We ran PET-OMAD-S (machine-learned potential) on TaWGe4 (space group Cmmm) and found that its shear modulus (VRH average) is 119.3 GPa and its E_Hill is 289.2 GPa. When Al1 N6 Sc2 Y3 (space group P3m1, trigonal) ([11-20] axis strained by +2.4%, remaining dimensions unchanged) is calculated with PBE, the mean nearest-neighbour (NN) spacing is 2.302 angstrom, the min. Sc–1NN distance is 2.301 angstrom and the longest Sc–X distance (X = first-shell neighbor) is 2.334 angstrom. We ran MACE-MPA-0 (machine-learned potential) on C1 N3 Nb4 (space group Pmm2, orthorhombic) and found that its total energy with respect to the Fmm2-ordered phase is -5.512 meV atom⁻¹. We ran PBE on ordered Sn0.5Ge0.5Se (space group R-3m, rhombohedral) (+1.5% strain applied along the [1-100] axis) and found that its total energy per atom referenced to zero strain is 1.150 meV atom⁻¹ and its axial stress under uniaxial loading (tensile positive) is 1.046 GPa. We ran PBEsol on ordered Mg0.5Zn0.5O (space group P3m1, trigonal) and found that its cell volume per atom is 11.8 Å3/atom. When Nb1 O5 Ta1 (space group Pm, monoclinic) ((001) biaxial strain, ε = +2.4%) is calculated with PBEsol (remark: without LO-TO splitting), the highest optical phonon frequency at Γ is 820 1/cm. We ran rSCAN on rock-salt RbI (space group Fm-3m) and found that its me* is 0.34 mₑ. As measured, RbI (Fm-3m) has an electron mass of 0.72 m_e (polaron mass, low temperature, cyclotron resonance). We ran PBEsol on Co3 Ga1 Mn3 Si1 (space group P4mm, tetragonal) and found that its density is 8.204 g/cc, its mean nearest-neighbour (NN) spacing is 2.401 angstrom, its cell length a is 3.866 angstrom, its cell length c is 5.950 angstrom and its mean distance d_avg of the 12 nearest atoms from the Si site is 2.515 angstrom.